DFT results

According to HSE06, N incorporated on the S sublattice (site 3 of 4) in rhombohedral Cd4Zn3S4Se3 in R3m (1 in 12) has a theoretical max. energy gap near E_F of 1.814 eV and a theoretical HOMO-LUMO energy gap ΔE_HL of 0.000 eV.